crystal	symmetry	case	theory	E_surf [J m⁻²]
AsGaGe6	I-42m, #121	(114) slab	r²SCAN	0.93
CdSe2	Pbca, #61	(100) slab	r²SCAN	0.28
Ag2BaCu2Se4Tl	Cmm2, #35	(131) slab	r²SCAN	0.29
ZnBeS2	Pna21	(100) surface	r²SCAN	0.55